| Formula | Space group | Case | Functional | Remark | Result |
|---|---|---|---|---|---|
| the gas-phase dissociative ionization e⁻ + GaMe(OAc) → Ga(OAc) + CH3⁺ + 2 e⁻ | - | - | r2SCAN-D4//ωB97X-D3(BJ) | not checked against measurements | thermochemical threshold Eth(0 K) 11.25 eV |
| wurtzite AlN | P63mc | Ce on Al's site | HSE06 hybrid DFT | - | shortest Ce–N bond length, q = +1 2.14 Å; Ce off-site displacement, q = +1 0.06 Å; shortest Ce–N bond length, q = 0 2.24 Å; Ce off-site displacement, q = 0 0.01 Å |
| amorphous Ta2O5 with 4.7 OH per 100 Å² of surface | - | tricarbonyl(trimethylenemethane)ruthenium adsorbed on a full inhibitor layer of butanethiol (bound by BuSH + OH* → C4H9S* + H2O; 3.1 per nm²), less one molecule per cell,, lateral cell area 1.27 nm², under 10 Pa of gas | transition-state theory on optB88-vdW//r2SCAN+rVV10 | not checked against measurements; one patch of a glass that a learned potential made; the slab has a lower form; with estimated vibrations | log10(θ) at adsorption-desorption equilibrium for the intact molecule, 250 °C, reactions ignored -2.4 |
| In-Ga-Zn oxide (amorphous, 3:1:2 metal atomic ratio) | - | In atom (bonded to 5 O at 2.04 to 2.35 Å), non-defective cell, melt-quench realization 4 | HSE06 on r2SCAN geometries | such values missed their lab check, which had only other elements; a learned potential made the glass | C_Q(¹¹⁵In) 426 MHz |
| Ta(110) with 4.9 Cl/nm² on the terrace | - | etch step *TaCl3 + *Cl → TaCl4(g) (the Ta is an adatom, and takes Cl from the terrace), in-plane supercell area: 1.23 nm2 | r2SCAN+rVV10 | not checked against measurements; a higher saddle may lie on the way; the product is barely a minimum | reverse activation energy from the adsorbed products 0.01 eV |
| clean ruthenium (0001) surface | - | reaction Hf(NO3)4 → HfN4O12* (with its ring open) at a full inhibitor layer of (dimethylamino)trimethylsilane (bound by SiMe3(NMe2) → SiC5H14N* + ½ H2; 1.9 per nm²), 1.57 nm² periodic slab model | optB88-vdW//r2SCAN+rVV10 | not checked against measurements; other bonds change too; the inhibitors move aside, over an unknown barrier | energy change of reaction from isolated reactants to adsorbed products -4.96 eV |
| CH3NC(CH3)NCH(ads) → CH3NC(CH3)NC(ads) + H(ads) on CoSi(100) with mixed Co/Si termination | - | - | rev-vdW-DF2 | not checked against measurements | reaction energy for separately adsorbed reactants and products 0.55 eV |
| reaction HMe-amd* → Me-amd* + H* on Rh(111) | - | HMe-amd: N,N'-dimethylacetamidine, Me-amd: N,N'-dimethylacetamidinate | RPBE//rev-vdW-DF2 | not checked against measurements | reaction energy for separately adsorbed reactants and products -0.35 eV |